Computed values

ordered In0.1Ga0.1Al0.8P0.8Sb0.2 (C2, No. 5); r2SCAN+D3(BJ) (remark: doubtful: it includes the strain energy of another functional's geometry); ΔH_mix relative to InAl4P4Sb (Imm2) and GaAl4P4Sb (Imm2) 1.198 meV/atom